Simulation summary

PBEsol run on RuZnB4 (Pmm2) finished: calculated bandgap energy = 0.00 eV
WC run on MoSi₃C₄ (No. 156), (11-20)-oriented surface, 4.7 Å thick film finished: calculated bandgap energy = 0.00 eV
PW91 run on CoTi, (110) film, about 8 Å thick, with Ga for the outermost Ti finished: calculated bandgap energy = 0.00 eV
PBEsol run on Ga₃B₃As₂N₄ (No. 8) finished: calculated bandgap energy = 1.55 eV
PBE run on HfZrO₄ (No. 4) finished: calculated bandgap energy = 3.74 eV
HSE06@PBE run on rock-salt BaSe, (001)-oriented surface, 16.4 Å thick film finished: calculated bandgap energy = 2.69 eV [expt.: bulk BaSe (NaCl type, Fm-3m): band gap 3.42 eV (single crystal, 2 K, indirect, X conduction band to Gamma valence band)]
HSE06@PBE run on Bi2O2Se (I4/mmm) finished: calculated bandgap energy = 1.24 eV
HSE06 run on zinc-blende CdO finished: calculated bandgap energy = 1.00 eV [expt.: CdO (Fm-3m): optical gap 2.1 eV (mostly optical gaps, may exceed electronic gap)]
r2SCAN run on Sr₂S₃ (No. 109) finished: calculated bandgap energy = 1.65 eV
PBE0@PBE run on CsCNS (No. 62) finished: calculated bandgap energy = 6.28 eV
HSE06@PBE run on K2Te (Fm-3m), (111) surface, 14.3 Å film finished: calculated bandgap energy = 2.75 eV
revTPSS run on Cd₂Zn₃S₃Se₂ (No. 160), (11-20)-oriented surface, 8.0 Å thick film finished: calculated bandgap energy = 2.22 eV
HSE06 run on Hf₄Zr₆AlVN₁₂ (No. 5) finished: calculated bandgap energy = 0.00 eV
PBEsol run on sinoite (Si₂N₂O) finished: calculated bandgap energy = 4.76 eV
HSE06 run on brookite TiO₂, (010)-oriented surface, 13.9 Å thick film finished: calculated bandgap energy = 3.79 eV [expt.: bulk TiO2 (brookite, Pbca): band gap 3.2 eV]
LDA run on WMoTe₄ (No. 51), free-standing 2D crystal, thickness of 3 layers finished: calculated bandgap energy = 0.87 eV